DFT results

DFT-r2SCAN gives monoclinic HgPbS2 in #8 a lowest zone-center optical phonon frequency (negative if imaginary) of 18.27 1/cm.